Crystal	Symmetry	Functional	Result
Y3O2F5	Pnma	DFT-r2SCAN	electron mass (along b) 0.83 m_e; electron mass (along c) 0.85 m_e; electron mass (along a) 0.86 m_e
Y6Si2C	P21/c	DFT-r2SCAN	elastic constant (C11) 97.7 GPa; elastic constant (C12) 40.2 GPa; elastic constant (C13) 39.3 GPa; elastic constant (C22) 98.9 GPa; elastic constant (C23) 55.9 GPa; elastic constant (C33) 104 GPa
tetragonal Al₂SiSe	I4̄2d, #122	DFT-r2SCAN	electrons per atom (filled shells, Al 3p) 1.7; electrons per atom (filled shells, Si 3p) 3.3; band centre from the valence band top (filled shells, Si 3p) -1.71 eV; electrons per atom (filled shells, Se 4p) 4.5; band centre from the valence band top (filled shells, Se 4p) -3.90 eV
monoclinic OsAg₃Cl₂F₆	C2/m, #12	DFT-r2SCAN	mean electron effective mass 49.00 electron masses
rhombohedral ordered Sr₀.₂₅Ca₀.₇₅Al₂	R3m, #160	DFT-r2SCAN	field gradient Vzz (Sr) -0.23 ×10²¹ V/m²; field gradient's asymmetry (Sr) 0.00; quadrupole coupling size (Sr) 1.68 MHz; highest NQR line (Sr) 0.281 MHz
hexagonal SnHf₂B	P6₃/mmc, #194	DFT-r2SCAN	mean Bader basin volume (Hf) 14.4 Å³; mean Bader basin volume (Sn) 29.3 Å³; mean Bader basin volume (B) 16.3 Å³
monoclinic ZrYbSi₂O₇	C2, #5	DFT-r2SCAN	mean electron effective mass 2.60 electron masses
BaCo3O6	C2/m	r2SCAN+U	elastic constant (C46) 13.9 GPa